[transition-state theory on ωB97M-V//r2SCAN+rVV10] H-passivated Si(110), reaction GeH2(g) + H* → GeH3* (insertion in a surface bond) at a surface Si atom, 1.25 nm² cell (remark: not checked against measurements): log10 of the rate of crossing the barrier in s⁻¹ (from the gas at 1 Torr, per free site, 400 °C) = 4.6, log10 of the rate of crossing the barrier in s⁻¹ (from the gas at 1 Torr, per free site, 600 °C) = 4.2, log10 of the rate of crossing the barrier in s⁻¹ (from the gas at 1 Torr, per free site, 800 °C) = 4.0, log10 of the rate of crossing the barrier in s⁻¹ (from the gas at 1 Torr, per free site, 1000 °C) = 3.8, log10 of the rate constant of crossing the barrier in s⁻¹ (from the adsorbed state, 400 °C) = 10.8, log10 of the rate constant of crossing the barrier in s⁻¹ (from the adsorbed state, 600 °C) = 11.2
[transition-state theory on ωB97M-V//r2SCAN+rVV10 with a CCSD(T) cluster correction] a-SiO2 surface, OH coverage 4.1 nm⁻², etch step (*O)3Si(OH) + HCl(g) → (*O)3SiCl + H2O(g) (HCl replacing OH), at a site where one Si atom starts bonded to O at 1.59, O at 1.61, O at 1.64, O at 1.65 Å, 1.45 nm² cell (remark: r2SCAN+rVV10 missed its lab check on barriers; a lower path may exist; one patch of a glass that a learned potential made; one site of one small amorphous model; the surface is metastable, as it has a lower form): log10 of the rate of crossing the barrier in s⁻¹ (from the gas at 1 Torr, per free site, 25 °C) = -16.5, log10 of the rate of crossing the barrier in s⁻¹ (from the gas at 1 Torr, per free site, 250 °C) = -8.3, log10 of the rate of crossing the barrier in s⁻¹ (from the gas at 1 Torr, per free site, 600 °C) = -3.9, log10 of the rate constant of crossing the barrier in s⁻¹ (from the adsorbed state, 25 °C) = -12.5, log10 of the rate constant of crossing the barrier in s⁻¹ (from the adsorbed state, 250 °C) = -1.7, log10 of the rate constant of crossing the barrier in s⁻¹ (from the adsorbed state, 600 °C) = 4.0